First-principles data

1. NiGe2 (nickel digermanide) [C2/m]: vdW-DF-cx theoretical band gap 0.00 eV